First-principles data

| Compound | Symmetry | Functional | Volume per atom [Å³/atom] |
|---|---|---|---|
| NbAsO5 | P4/nmm | LDA | 12.6 |